Ba4SiAs4 [P-43n]
functional: r2SCAN+rVV10
Ba 5p PDOS per atom integrated over occupied states: 6.0
DOS-weighted average of E − E_VBM over occupied Ba 5p states: -13.09 eV
Si 3p PDOS per atom integrated over occupied states: 2.6
As 4s PDOS per atom integrated over occupied states: 1.7
DOS-weighted average of E − E_VBM over occupied As 4s states: -9.47 eV
As 4p PDOS per atom integrated over occupied states: 4.6